Simulation summary

SrNi4Zn8 in I4/mmm by r²SCAN -> ε2^inter(3 eV) 16, ε2^inter(5 eV) 4.7
Ti2Ni3Si in P63/mmc by r²SCAN -> ε2^inter(3 eV) 15, ε2^inter(5 eV) 7.3
lanthanum rhodium antimonide (LaRh3Sb) in Cmcm by r²SCAN -> ε2^inter(0.5 eV) 50, ε2^inter(0.75 eV) 52, ε2^inter(1 eV) 41, ε2^inter(1.25 eV) 34, ε2^inter(1.5 eV) 26, ε2^inter(2 eV) 20
rhodium zinc germanide (RhZn2Ge2) in C2/m by r²SCAN -> ε2^inter(3 eV) 19, ε2^inter(5 eV) 9.4
Ta3V8W in P3m1 by r²SCAN -> ε2^inter(3 eV) 20, ε2^inter(5 eV) 18
scandium rhodium boride (Sc3RhB7) in Cmcm by r²SCAN -> ε2^inter(3 eV) 13, ε2^inter(5 eV) 8.3
Ti-Mo-Al compound TiMoAl6 in P4/mmm by r²SCAN -> ε2^inter(3 eV) 24, ε2^inter(5 eV) 18
CaAg4Si2 in Cmmm by r²SCAN -> ε2^inter(3 eV) 7.9, ε2^inter(5 eV) 6.4